DFT results

Crystal, Symmetry, Case, Theory, Result
In3GaP4 (100) surface, I-42m, d_slab = 11.5 Å, PBEsol, surface energy σ 1.00 J m-2
Ge2SnF8, C2/m, "free-standing 2D crystal, 1 layer thick", r²SCAN+rVV10, CBM effective mass 0.70 m_e
V8Ni, I4/mmm, "neutral oxygen in an interstitial position, simulation box of 27 atoms", PBEsol, "near-Fermi-level density of states (DOS, window half-width ≈ 0.4 eV) 1.030 states/eV per atom"
CsRb2Au3Sb2, R-3m, -, PET-OMat-S (machine-learned potential), bulk elastic modulus 15 GPa